Simulation summary

r2SCAN gives Sc₄As₂PS in P2/m an average Bader volume of Sc of 10.8 Å³, an average Bader volume of As of 29.0 Å³, an average Bader volume of P of 27.8 Å³ and an average Bader volume of S of 25.9 Å³.
r2SCAN gives HfTi₄N₄ in I4/m an average Bader volume of Hf of 15.4 Å³, an average Bader volume of Ti of 9.2 Å³ and an average Bader volume of N of 11.5 Å³.
r2SCAN+U predicts that Rb₂NpO₄ in I4/mmm has an average Bader volume of Rb of 25.8 Å³, an average Bader volume of Np of 13.9 Å³ and an average Bader volume of O of 15.9 Å³.
r2SCAN predicts that Zr6GaSn in Pm-3 has an average Bader volume of Zr of 19.5 Å³, an average Bader volume of Ga of 25.8 Å³ and an average Bader volume of Sn of 29.8 Å³.
r2SCAN+rVV10 gives ZnIn₆Sb₂ in P-62m an average Bader volume of Zn of 18.9 Å³, an average Bader volume of In of 25.3 Å³ and an average Bader volume of Sb of 31.8 Å³.
r2SCAN predicts that Y₃Ga₃Si in Imm2 has an average Bader volume of Y of 17.5 Å³, an average Bader volume of Ga of 25.9 Å³ and an average Bader volume of Si of 24.2 Å³.
r2SCAN gives BaGe₂ (barium digermanide) in P4₃32 an average Bader volume of Ba of 28.4 Å³ and an average Bader volume of Ge of 27.6 Å³.
r2SCAN predicts that Sc₅RuGa₂ in Pbam has an average Bader volume of Sc of 12.7 Å³, an average Bader volume of Ru of 34.0 Å³ and an average Bader volume of Ga of 30.2 Å³.
r2SCAN gives Hf₃CoRu₂ in P4/mmm an average Bader volume of Hf of 13.3 Å³, an average Bader volume of Co of 17.6 Å³ and an average Bader volume of Ru of 21.0 Å³.
r2SCAN gives Sc₂NbNi₉ in P4/mmm an average Bader volume of Sc of 9.3 Å³, an average Bader volume of Nb of 12.1 Å³ and an average Bader volume of Ni of 12.9 Å³.
r2SCAN+U gives Fe₇O₂F₁₄ in P-1 an average Bader volume of Fe of 8.7 Å³, an average Bader volume of O of 14.7 Å³ and an average Bader volume of F of 14.3 Å³.
r2SCAN+U gives Ca₂MnAsO₆ in P2₁/m an average Bader volume of Ca of 11.1 Å³, an average Bader volume of Mn of 7.8 Å³, an average Bader volume of As of 6.0 Å³ and an average Bader volume of O of 12.0 Å³.
r2SCAN gives Ba₂GdCu₅S₆ in C2/m an average Bader volume of Ba of 25.5 Å³, an average Bader volume of Gd of 16.3 Å³, an average Bader volume of Cu of 13.2 Å³ and an average Bader volume of S of 25.1 Å³.
r2SCAN gives LaMnAlGe2 in I-4m2 an average Bader volume of La of 22.5 Å³, an average Bader volume of Mn of 14.9 Å³, an average Bader volume of Al of 9.9 Å³ and an average Bader volume of Ge of 26.0 Å³.
r2SCAN gives La4RuAu3 in Pm an average Bader volume of La of 23.7 Å³, an average Bader volume of Ru of 28.0 Å³ and an average Bader volume of Au of 30.6 Å³.
r2SCAN+U gives A-site-ordered perovskite SmCu₃Mn₄O₁₂ an average Bader volume of Sm of 13.3 Å³, an average Bader volume of Cu of 9.4 Å³, an average Bader volume of Mn of 6.8 Å³ and an average Bader volume of O of 10.4 Å³.
r2SCAN gives Ca4PtZn3 in Pmm2 an average Bader volume of Ca of 16.2 Å³, an average Bader volume of Pt of 37.8 Å³ and an average Bader volume of Zn of 33.0 Å³.
r2SCAN predicts that Co3InGe2 in P6/mmm has an average Bader volume of Co of 12.1 Å³, an average Bader volume of In of 19.6 Å³ and an average Bader volume of Ge of 16.0 Å³.
r2SCAN+rVV10 predicts that RbHgI in P4/nmm has an average Bader volume of Rb of 28.4 Å³, an average Bader volume of Hg of 38.0 Å³ and an average Bader volume of I of 55.3 Å³.
r2SCAN gives HgRuF6 in P-1 an average Bader volume of Hg of 18.4 Å³, an average Bader volume of Ru of 10.5 Å³ and an average Bader volume of F of 14.3 Å³.
r2SCAN predicts that La₈CuGa₂ in C2/m has an average Bader volume of La of 29.9 Å³, an average Bader volume of Cu of 28.4 Å³ and an average Bader volume of Ga of 32.9 Å³.
r2SCAN predicts that ScPt₂Zn₃ in P6/mmm has an average Bader volume of Sc of 12.3 Å³, an average Bader volume of Pt of 21.4 Å³ and an average Bader volume of Zn of 13.9 Å³.
r2SCAN+rVV10 gives NH4Sm(C2O4)(SO4)·H2O in P21/c an average Bader volume of N of 14.3 Å³, an average Bader volume of H of 2.3 Å³, an average Bader volume of Sm of 14.7 Å³, an average Bader volume of C of 4.3 Å³, an average Bader volume of S of 3.5 Å³ and an average Bader volume of O of 15.3 Å³.
r2SCAN gives Sc₂Mg₅Zr in Amm2 an average Bader volume of Sc of 18.0 Å³, an average Bader volume of Mg of 15.2 Å³ and an average Bader volume of Zr of 68.9 Å³.